DFT results

| compound | space group | theory | result |
|---|---|---|---|
| H9 K1 Na1 Re1 | Pnma, orthorhombic | r²SCAN | electron effective mass along [010] 1.6 m₀; electron effective mass along [001] 5.2 m₀; electron effective mass along [100] 6.0 m₀ |
| CaGa2O4 (calcium gallate) | P21/c, monoclinic | r²SCAN | electron effective mass along [001] 0.37 m₀; electron effective mass along [010] 0.38 m₀; effective electron mass along a* 0.42 m₀ |
| Fe1 K3 Se3 | P21/c, monoclinic | r²SCAN+rVV10 | electron effective mass m* along a direction tilted 7° from the reciprocal axis a* 26 m₀ |
| Tl4Ni7(PO4)6 | Cm | r²SCAN+U | electron effective mass me* at 2° from a 2.3 m₀; electron effective mass at 2° from the normal to the ab plane 10 m₀ |
| Bi1 Pa1 Te4 | P2/m, monoclinic | r²SCAN+rVV10 | electron effective mass along [100] 2.4 m₀; electron effective mass along [010] 3.9 m₀; conduction-band effective mass normal to the (001) plane 42 m₀ |
| GaAlSe3 | Cmc21 | r²SCAN+rVV10 | electron effective mass along [100] 0.28 m₀; electron effective mass along [001] 0.34 m₀; electron effective mass along [010] 1.5 m₀ |
| Na3LiZr2O6 | C2/m | r²SCAN | electron effective mass along [010] 1.0 m₀; electron effective mass m* along a direction tilted 12° from the reciprocal axis a* 1.2 m₀; me* at 12° from c 2.0 m₀ |
| Bi1 Cl4 Gd3 O4 | Amm2, orthorhombic | r²SCAN | electron effective mass along [100] 3.4 m₀; electron effective mass along [010] 3.9 m₀ |
| Br6 Pb1 Pu1 | C2/m, monoclinic | r²SCAN+rVV10 | effective electron mass m*e (∥ [10−1]) 1.6 m₀; effective electron mass m*e (∥ [101]) 9.4 m₀ |
| Br6 K1 Li1 Os1 | P-31c, trigonal | r²SCAN+rVV10 | effective mass of conduction electrons within the a–b plane 9.1 m₀; electron effective mass along [001] 7.2 m₀ |
| Tutton salt Tl2Mn(SeO4)2·6H2O | - | r²SCAN+U | effective electron mass at 2° to the [101] direction 0.91 m₀; effective electron mass at 21° to the [10−1] direction 0.99 m₀; electron effective mass along [010] 2.6 m₀ |
| Br1 Cs4 F1 S1 | P21/m, monoclinic | r²SCAN+rVV10 | electron effective mass along [010] 0.43 m₀; electron effective mass me* at 9° from a 0.46 m₀; electron effective mass at 9° from the normal to the ab plane 0.56 m₀ |
| Ag3 Mn1 S8 Sc3 | R-3m, rhombohedral | r²SCAN | effective mass of conduction electrons within the a–b plane 0.73 m₀; electron effective mass along [001] 4.5 m₀ |
| Ag1 C2 O6 Rb2 | C2/m, monoclinic | r²SCAN | electron effective mass along [010] 0.20 m₀ |
| Ag1 Br4 K1 | C2/c, monoclinic | r²SCAN+rVV10 | effective electron mass at 3° to the [10−1] direction 3.2 m₀; effective electron mass at 14° to the [101] direction 6.3 m₀; electron effective mass along [010] 6.6 m₀ |
| Na5AsS4Cl2 | Amm2 | r²SCAN+rVV10 | electron effective mass along [010] 0.96 m₀; electron effective mass along [100] 1.2 m₀; electron effective mass along [001] 4.8 m₀ |
| F2 Ga2 Ge1 O4 | Pnma, orthorhombic | r²SCAN | electron effective mass along [010] 0.34 m₀; electron effective mass along [100] 0.35 m₀; electron effective mass along [001] 0.35 m₀ |
| CrF5 (chromium pentafluoride) | C2/c, monoclinic | r²SCAN+U+rVV10 | effective electron mass at 19° to the [10−1] direction 7.5 m₀; effective electron mass at 2° to the [101] direction 15 m₀; electron effective mass along [010] 33 m₀ |
| Cs2 F5 Sb1 | Cmcm, orthorhombic | r²SCAN | electron effective mass along [100] 1.1 m₀; electron effective mass along [001] 1.2 m₀; electron effective mass along [010] 2.5 m₀ |
| CsTlMgBr4 | P21/m | r²SCAN+rVV10 | electron effective mass me* at 3° from a 0.57 m₀; electron effective mass along [010] 0.59 m₀; electron effective mass at 3° from the normal to the ab plane 3.3 m₀ |
| beta-germanium(IV) nitride | P63/m, hexagonal | r²SCAN | effective mass of conduction electrons within the a–b plane 0.28 m₀; electron effective mass along [001] 0.24 m₀ |
| CsEuCr2O8 | P-3m1 | r²SCAN | effective mass of conduction electrons within the a–b plane 11 m₀ |
| Ba3 C1 Ca1 N4 | Pnma, orthorhombic | r²SCAN | electron effective mass along [010] 0.56 m₀; electron effective mass along [100] 1.4 m₀; electron effective mass along [001] 1.5 m₀ |
| ordered Zr0.5Ti0.5O2 | P1, triclinic | r²SCAN | electron effective mass m* along a direction tilted 3° from the reciprocal axis a* 2.5 m₀; effective mass of electrons (4° from the normal to the a–c plane) 46 m₀ |
| Li2 Na1 Np3 S6 | C2/m, monoclinic | r²SCAN | electron effective mass along [010] 0.22 m₀; effective electron mass at 21° to the [101] direction 0.29 m₀; effective electron mass at 20° to the [10−1] direction 0.63 m₀ |
| Cl6 Co1 Mn1 Na1 | C2/c, monoclinic | r²SCAN+U | electron effective mass along [010] 3.2 m₀; effective electron mass at 11° to the [101] direction 28 m₀ |
| laurionite-type barium hydroxide chloride | - | r²SCAN | electron effective mass along [100] 0.53 m₀; electron effective mass along [001] 0.58 m₀; electron effective mass along [010] 0.68 m₀ |
| Br3 K7 O2 | I4/mmm, tetragonal | r²SCAN+rVV10 | effective mass of conduction electrons within the a–b plane 0.41 m₀; electron effective mass along [001] 0.47 m₀ |
| As2 Ba1 Cd1 Mg1 | P3m1, trigonal | r²SCAN+rVV10 | effective mass of conduction electrons within the a–b plane 0.11 m₀; electron effective mass along [001] 0.17 m₀ |
| C4H4CdN6S4 | C2/c, monoclinic | r²SCAN+rVV10 | electron effective mass at 28° from the normal to the ab plane 1.5 m₀; effective electron mass at 3° to the [10−1] direction 2.2 m₀; electron effective mass along [010] 4.8 m₀ |
| C14H22N2Sn | Cmcm, orthorhombic | r²SCAN+rVV10 | electron effective mass along [100] 0.46 m₀; electron effective mass along [010] 3.6 m₀ |
| Be1 F4 K1 Na1 | P21/m, monoclinic | r²SCAN | me* at 2° from c 0.60 m₀; electron effective mass perpendicular to that direction 0.58 m₀ |